DFT results

1. Ga7Au4Sc3 in C2/m, monoclinic: DFT (PBEsol) net moment 0.0 μB per atom
2. CdAl4Sb4S in R3m: r2SCAN+rVV10 net moment 0.0 μB per atom
3. Mg5O10As2 in P-1, triclinic: r2SCAN+U net moment 0.0 μB per atom
4. Cu2BaO2 in I4_1/amd, tetragonal: r2SCAN+rVV10 net moment 0.0 μB per atom